crystal	space group	theory	remark	alloy formation enthalpy from the Cmcm parent compounds WTe3 and WSe3 [meV atom⁻¹]
W4Te3Se9	P1	HSE06	doubtful: it includes the strain energy of another functional's geometry	7.600